DFT-PBEsol gives SiSb in P63/mmc, #194 a bulk elastic modulus of 62 GPa.
DFT-PBE gives CsCl-type ruthenium monosilicide in Pm-3m, #221 a bulk elastic modulus of 253 GPa.
DFT-PBEsol gives ordered Sn0.1Si0.9 in I-4m2, #119 a bulk elastic modulus of 86 GPa.
PET-OMAD-S (machine-learned potential) predicts that PbAlRh4Zr2 in R-3m, #166 has a bulk elastic modulus of 156 GPa.
DFT-PBEsol gives MoNbN2 in P-6m2, #187 a bulk elastic modulus of 357 GPa.
DFT-PBE gives lanthanum yttrium oxide in P3m1, #156 a bulk elastic modulus of 121 GPa.
PBE+D3(BJ) predicts that scandium(III) telluride in R-3m, #166 has a bulk elastic modulus of 34 GPa.
PET-MAD-S 1.6+D3(BJ) (machine-learned potential) predicts that Sn3TiS4Se4 in P3m1 has a bulk elastic modulus of 38 GPa.
revPBE+D3(BJ) predicts that zinc oxide in F-43m, #216 has a bulk elastic modulus of 134 GPa. In experiments on ZnO (wurtzite, P63mc), the bulk modulus is 142.4 GPa.
PET-OMat-S (machine-learned potential) gives Ta2WCrN2 in P4mm a bulk elastic modulus of 309 GPa.
DFT-PBEsol predicts that C15b AuBe5 has a bulk elastic modulus of 146 GPa.
MACE-MPA-0 (machine-learned potential) predicts that GaBaGeH in P3m1, #156 has a bulk elastic modulus of 40 GPa.
PET-MAD-S 1.6 (machine-learned potential) predicts that Al2YN3 in P-3m1, #164 has a bulk elastic modulus of 208 GPa.
PET-OMat-S (machine-learned potential) predicts that CuLiS in P-42m, #111 has a bulk elastic modulus of 70 GPa.
DFT-PBEsol predicts that Pb2ScVO6 in Amm2 (on the lattice of Pb2ScNbO6) has a bulk elastic modulus of 77 GPa.
vdW-DF-C09 gives β′-AgCd (in the unit cell of MgAg) a bulk elastic modulus of 115 GPa.